DFT results

| Compound | Symmetry | Case | Theory | Mean nearest-neighbour distance [Å] | Average of the 6 shortest interatomic distances from the Ti site [Å] |
|---|---|---|---|---|---|
| TiTaS₃Te | P3m1, #156 | on the lattice of TaMoS3Te | PBE+D3(BJ) | 2.495 | 2.407 |